{"formula": "gas-phase ion-pair dissociation e⁻ + SnOCl → SnO⁺ + Cl⁻ + e⁻", "xc": "CCSD(T)//ωB97X-D3(BJ)", "remark": "not checked against measurements", "Eth (thermochemical, 0 K) [eV]": 7.94}
{"formula": "polar orthorhombic HfO₂", "sg": "Pca2₁, #29", "case": "pair made of a substitutional fluorine impurity at the oxygen site and an oxygen vacancy, in the lowest form on its migration path", "xc": "HSE06 hybrid DFT", "remark": "the pair may not be bound; a rival form or path lies close; not checked against measurements", "relaxation volume for q = +3, EF at the VBM [Å3]": 2.5, "relaxation volume for q = +3, EF at the CBM [Å3]": 6.7}
{"formula": "TiO₂ (anatase, 16 f.u.) with 2 of the Ti sites occupied by Dy and 1 of the O sites vacant", "case": "lowest arrangement found, stress-free, space group Pm, the ideal anatase cell's axes a ≤ b, single domain at 0 K and fixed strain", "xc": "DFT-LDA", "remark": "the same calculation in r2SCAN+rVV10 missed its lab check; the anatase cell is probably only metastable; a very soft mode makes the permittivity uncertain along one axis; functionals disagree on whether it's polar; the cell is polar, so this may be a frozen ferroelectric's response", "min. principal dielectric constant (static)": 22.3, "intermediate principal value of the static permittivity tensor": 43.7, "highest principal value of the static permittivity tensor": 131}
{"formula": "an isolated pair of neutral F and Bi atoms", "case": "lowest electronic state found, spin-unrestricted", "xc": "scalar-relativistic r2SCAN", "remark": "spin-contaminated, so the true ground state's may differ", "net number of unpaired electrons at 0.35 Å": 0.00}
{"formula": "the reaction Ru(C6H6)(chd)* + O* → Ru(chd)* + cyclo[CH(O)CHCHCHCHCH]* on Ru(10-15)", "case": "chd: 1,3-cyclohexadiene", "xc": "rev-vdW-DF2", "remark": "this method missed its lab check; an earlier saddle may be higher", "transition-state energy relative to the separately adsorbed reactants [eV]": 2.28}
{"formula": "amorphous InGaZnO₄", "case": "96 O atoms, defect-free, quenched sample 5", "xc": "r2SCAN meta-GGA", "remark": "not checked against measurements; a learned potential made the glass", "one-sigma scatter of initial-state 1s BE shifts among O atoms [eV]": 0.33, "most negative initial-state O 1s XPS chemical shift from the mean binding energy [eV]": -0.67, "max. initial-state O 1s BE shift (vs. the mean of these O atoms) [eV]": 0.68}
{"formula": "Sn in place of one Rh atom 0.8 Å below the Si-terminated MnP-type RhSi(011) surface", "case": "axes b < a < c, Sn relaxes off the site", "xc": "r2SCAN+rVV10 on rescaled rev-vdW-DF2 geometries", "remark": "the same calculation in rev-vdW-DF2 missed its lab check on pure metals; reference state: a whole plane shifted sideways, so it may depend on the slab's size", "E_seg (vs. equivalent site 3.3 Å deep, negative when this site is preferred) [eV]": -1.53}
{"formula": "La2O3", "sg": "P-3m1", "case": "A-type structure, in shear on (11-20) along [0001], other stresses relaxed", "xc": "r2SCAN meta-GGA", "remark": "the indices depend on the axes' setting, which may be turned 180° about c from the usual one", "minimum phonon frequency over q-points commensurate with a small supercell at a shear strain of 28% (excluding acoustic modes at Γ, imaginary given as negative) [THz]": 1.74}
{"formula": "amorphous In₂O₃", "case": "O atom (neighbours In at 2.10 Å (which has 6 O), In at 2.19 Å (6 O), In at 2.19 Å (6 O)), defect-free, quenched sample 4, 1 eV broadening, energy scale calibrated to ZnO's measured peak", "xc": "LAK with a full core hole on r2SCAN geometries", "remark": "not checked against measurements; a learned potential made the glass", "maximum cross-section σ_max of the 1st of 5 O K-edge absorption peaks [Mb]": 0.97, "O K-edge XAS intensity at the top of peak 2 of 5 (as a cross section) [Mb]": 0.63, "O K-edge absorption cross section at the 3rd of 5 peaks [Mb]": 0.81, "photoabsorption cross-section σ at O K-edge peak 4 of 5 [Mb]": 0.37, "photoabsorption cross-section σ at O K-edge peak 5 of 5 [Mb]": 0.43}
{"formula": "amorphous indium gallium zinc oxide with an atomic ratio of In:Ga:Zn = 5:1:6", "case": "O atom (bonded to 4 In and 1 Zn; 2.97 Å from the defect) at an O vacancy holding one H (charge +1; as H on metal; the missing O was bonded to 4 In; nearest metals In at 1.9 Å, In at 2.3 Å, In at 2.3 Å, In at 2.4 Å and In at 3.8 Å)", "xc": "r2SCAN meta-GGA", "remark": "not checked against measurements; a learned potential made the glass; without the cell's charged background, about 0.2 eV higher per unit of positive charge; with the core hole its sign may differ", "O 1s BE shift (initial state only) vs. mean O BE of the defect-free film [eV]": 0.11, "initial-state O 1s core-level shift (CLS) from the same atom's binding energy in the pristine structure [eV]": 0.07}
{"formula": "gas-phase reaction La(SiMe3)Cl2 → LaCl2 + SiMe3", "xc": "a collision-limit estimate on CCSD(T)//PBE0-D3(BJ)", "remark": "not checked against measurements", "log10 of an upper bound on the high-pressure rate constant in s⁻¹ at 200 °C": -6.8, "log10 of an upper bound on the high-pressure rate constant in s⁻¹ at 300 °C": -2.3, "log10 of an upper bound on the high-pressure rate constant in s⁻¹ at 400 °C": 0.8}
{"formula": "the aqueous equilibrium [MoO2(C2H4NO2)(OH)(H2O)] ⇌ [MoO3(C2H4NO2)(H2O)]⁻ + H⁺", "case": "ligand, in any protonation state: glycinate", "xc": "ωB97M-V/SMD//B3LYP-D4 with 12 explicit outer waters", "remark": "this method missed its lab check; the method's mean absolute error on like measurements is 1.6 log units", "ionisation constant pKa at 25 °C": 0.3, "ΔG°_rxn(25 °C) [kJ/mol]": 1.5}
{"formula": "wurtzite GaN with Be on 12.5% of the cation sites and Sn on 12.5% of the cation sites", "case": "stress-free, one quasi-random Ga36Be6Sn6N48 cell, single domain", "xc": "r2SCAN+rVV10", "remark": "not checked against measurements", "piezoelectric tensor component e33 [C m⁻²]": 0.89, "piezoelectric tensor component e31 [C m⁻²]": -0.45, "piezoelectric tensor component e15 [C m⁻²]": -0.29, "clamped-film piezoelectric coefficient e31,f [C m⁻²]": -0.69}
{"formula": "near-interface oxygen vacancy in a-Al₂O₃/a-InGaZn₄O₇", "case": "0.1 Å into the amorphous Al2O3 from interface 1, at a site bonded to 2 Al + 2 Zn", "xc": "HISS", "remark": "one site in one model; one charge is only metastable; a nearby site is lower; a lower state of another sort isn't counted; not converged with the cell's size; a lower structure may be missing; the same calculation in HSE06 missed its lab check", "+2/+1 trap level above the valence band edge of amorphous InGaZn₄O₇ [eV]": 3.78}
{"formula": "bare β-Ga₂O₃ (010) surface", "case": "Hf atom (in Cl3Hf; bonded to 3 Cl, and to 2 O of the surface) of the adsorbed product of the step HfCl4 → HfCl3* + Cl*, coverage 0.73 per nm²", "xc": "r2SCAN ΔSCF on r2SCAN+rVV10 geometries", "remark": "not checked against measurements; the surface is metastable, as it has a lower form; the product may have lower forms; less sure for a transition metal in a compound", "hafnium 4f7/2 core-electron binding energy shift (ΔCEBE) from Hf bonded to 4 Cl in gaseous HfCl₄ [eV]": -1.28, "Hf 4f7/2 initial-state shift vs. Hf bound to 4 Cl in HfCl₄(g) [eV]": -0.22, "final-state contribution to the Hf 4f7/2 core-level shift relative to Hf bonded to 4 Cl in gas-phase HfCl₄ [eV]": -1.06}
{"formula": "interstitial F at the coincidence interface of C54 TiSi2(001) with Ti-terminated TiN(111)", "case": "one solute atom per 1.38 nm², matched at 7:19 surface cells, rotated by 4.2°, TiN strained by -3.1% and -3.6%, with a the shortest axis and c the longest", "xc": "RPBE", "remark": "the same calculation in r2SCAN missed its lab check; an idealized interface, with no sites tried inside the TiN; the host has moments that may be an artifact; the interface was relaxed in a higher electronic state; the conductor would break within itself first", "Rice-Wang change in work of separation per solute atom, solute on the TiSi₂ fracture surface (negative if embrittling) [eV]": -2.08}
{"formula": "reaction Rh(hfac)(CO)2* + O* → Rh(CF3C(O)CC(CF3)O)(CO)2* + OH* on Rh(211)", "case": "hfac: hexafluoroacetylacetonate", "xc": "harmonic transition-state theory on RPBE//rev-vdW-DF2", "log10 k_fwd (s⁻¹ per site, unit coverages) at 200 °C": -15.5, "log10 k_fwd (s⁻¹ per site, unit coverages) at 300 °C": -10.8, "log10 k_fwd (s⁻¹ per site, unit coverages) at 400 °C": -7.5, "log10 kb (s⁻¹ per site, unit coverages) at 300 °C": -14.6}
{"formula": "bare alpha-Al₂O₃ (0001)", "case": "Al atom (in C4H10AlO; bonded to O and C, and to 3 O of the surface) of reacted AlMe2(OiPr) (split into C4H10AlO (on Al and O) and CH3 (on Al)), coverage 0.73 per nm²", "xc": "r2SCAN+rVV10", "remark": "other products may be lower", "d(Al–O) [Å]": 1.90, "d(Al–C) [Å]": 2.11, "shortest adsorbate–surface Al–O distance [Å]": 1.84, "length of the longest bond from aluminum to surface oxygen [Å]": 1.92, "vertical offset Δz from the highest non-H atom of the pre-adsorption surface [Å]": 1.1}
{"formula": "Ti–O bond cleavage by HCl in the titanium silicate cluster model Ti(OH)₃-OSi(OH)₃ in aqueous solution", "case": "3 further explicit waters, etchant at 1 mol/L, its parts already together, a path on which the metal first binds the new group", "xc": "ωB97M-V/C-PCM//B3LYP-D4", "remark": "this method missed its lab check; the change with temperature is unreliable; the metal has fewer neighbors than in many solids, so may react far more easily than its film; the metal may hold too few waters; ωB97M-V's barriers on metals are below measured ones; forms with a further bridge, which can be much lower, were left out", "log10 of the per-bond transition state theory rate in s⁻¹ at 80 °C with 1 M preformed etchant complex": 6.3}
{"formula": "bare Co(0001)", "case": "ordered monolayer of the carboxylic acid C12H24O2 (R-COOH → RCOO* + ½ H2, R = undecyl), 4.76 molecules per nm², 1 per cell", "xc": "optB88-vdW on rev-vdW-DF2 geometries", "remark": "this kind of calculation missed its lab check; such changes were mostly too negative; noisy by about 0.05 eV", "coating-induced work function change [eV]": -1.46}
{"formula": "gaseous ZnI", "case": "name: zinc monoiodide", "xc": "ωB97X-D3(BJ)", "stockholder (Hirshfeld) charge on Zn [e]": 0.27, "stockholder (Hirshfeld) charge on I [e]": -0.27, "Hirshfeld spin population on the Zn atom": 0.79, "Hirshfeld spin population on the I atom": 0.21}
{"formula": "the gas-phase dissociation Rh(thd)(CO)2 → Rh(CO)2 + thd", "case": "thd: 2,2,6,6-tetramethyl-3,5-heptanedionato", "xc": "ωB97M-V//ωB97X-D3(BJ)", "remark": "not checked against measurements", "bond dissociation energy at 0 K [eV]": 4.21}
{"formula": "wurtzite CoO(0001) with 5.7 bridging OH per nm² (a model of cobalt's native oxide), carrying the product of MoCl5 → MoCl4* + Cl*", "case": "reaction MoCl4* + H2 → MoHCl3* + HCl, 1.40 nm² cell, gas at 10 Pa", "xc": "transition-state theory on r2SCAN+rVV10", "remark": "not checked against measurements; a lower path may exist; a spin crossing wasn't calculated; other bonds change too; the precursor's own reaction is doubtful", "log10 of the reverse rate constant in s⁻¹ at 250 °C": 8.3}
{"formula": "amorphous indium gallium zinc oxide with an atomic ratio of In:Ga:Zn = 10:1:1", "case": "In atom (bonded to 6 O; 3.11 Å from the defect) at interstitial H (charge +1; as a hydroxyl; nearest metals In at 2.5 Å, In at 2.6 Å, In at 2.7 Å, In at 2.9 Å and In at 3.1 Å)", "xc": "r2SCAN meta-GGA", "remark": "such values missed their lab check, which had only other elements; a learned potential made the glass; includes a lasting rearrangement of the glass", "QCC C_Q for In-115 [MHz]": -211, "quadrupolar asymmetry": 0.67}
{"formula": "TiN", "case": "pair made of a substitutional oxygen impurity at the nitrogen site and a nitrogen vacancy, in the lowest form on its migration path", "xc": "DFT (PBEsol)", "remark": "a rival form or path lies close; not checked against measurements", "relaxation volume [Å3]": 0.3}
{"formula": "the gas-phase dissociation SnHBr2⁻ → SnHBr⁻ + Br", "xc": "ωB97M-V//ωB97X-D3(BJ)", "remark": "not checked against measurements", "D(0 K) [eV]": 3.68}
{"formula": "Al(CH₃)₂F on the Al-terminated (100) surface of RuAl", "xc": "RPBE//rev-vdW-DF2", "remark": "the same calculation in rev-vdW-DF2 missed its lab check on binding energies", "ΔG_ads (harmonic approximation, 200 °C, 10 Pa) [eV]": 0.34, "ΔG_ads (harmonic approximation, 300 °C, 10 Pa) [eV]": 0.64, "ΔG_ads (harmonic approximation, 400 °C, 10 Pa) [eV]": 0.93}
{"formula": "the gas-phase reaction Ag(acac) + H2O → Ag(OH) + Hacac", "case": "acac: acetylacetonato", "xc": "ωB97M(2)//PBE0-D3(BJ)", "remark": "not checked against measurements", "ΔH(298 K) of reaction [kJ/mol]": 92.9}
{"formula": "boron substituting for aluminum at the 180-degree domain wall on (10-10) in wurtzite AlN", "case": "the zigzag inversion boundary IDB*, at -2% biaxial strain across the polar axis, charge 0, one defect per 92 Å² of wall", "xc": "r2SCAN on r2SCAN+rVV10 geometries", "remark": "not checked against measurements", "trapping energy of the defect at the domain wall, positive if attractive [eV]": 0.238, "abs(ΔE) between the two domains [eV]": 0.000}
{"formula": "Re(0001) with 3.8 F/nm² on the terrace", "case": "etch step *ReF + *F → ReF2(g) (the Re is an adatom, and takes F from the terrace), 1.05 nm² cell", "xc": "rev-vdW-DF2//r2SCAN+rVV10", "remark": "not checked against measurements", "surface reaction energy before product desorption [eV]": -0.30, "ΔEr to the lowest-energy adsorbed product found [eV]": -0.43}
{"formula": "pristine Cu(111)", "case": "reaction ethanedithiol → C2H5S2* + H* (by S-H scission; ethanedithiol = 1,2-ethanedithiol), 0.88 nm² cell, gas at 10 Pa", "xc": "transition-state theory on r2SCAN+rVV10", "remark": "this method missed its lab check on sticking probabilities; assumes that the H is carried off", "log10 of the net rate per site in s⁻¹ at 150 °C, ignoring competing reactions": 4.4, "log10 of the net rate per site in s⁻¹ at 250 °C, ignoring competing reactions": 4.4, "log10 of the net rate per site in s⁻¹ at 350 °C, ignoring competing reactions": 4.3, "log10 of the net rate per site in s⁻¹ at 450 °C, ignoring competing reactions": 4.3}
{"formula": "GaN", "case": "pair made of a substitutional silicon impurity at the gallium site and fluorine in an interstitial position, in its lowest form at each charge", "xc": "HSE06 hybrid DFT", "remark": "not checked against measurements", "Ω_rel at q = 0 [Å3]": 2.1, "formation energy sensitivity to equibiaxial tensile strain in the (001) plane for the defect with charge 0, ∂E_form/∂ε [meV/%]": -38, "strain sensitivity of the defect formation energy under [100] uniaxial tensile stress, signed minimum over orientations (q = 0) [meV/%]": -19, "strain derivative of the defect formation energy for uniaxial stress along [100] (tensile strain positive), charge state 0, maximum over defect orientations [meV/%]": -10}